Calculated properties

crystal; symmetry; method; result
VGe2; I4/mmm; optB88-vdW; "density of states within about 0.2 eV of the Fermi level 0.494 states/eV per atom; mean Fermi velocity 4.433 10⁵ m/s"
HfIrCuAl; Imm2; r²SCAN+rVV10; density of states within about 0.4 eV of the Fermi level 0.531 states/eV per atom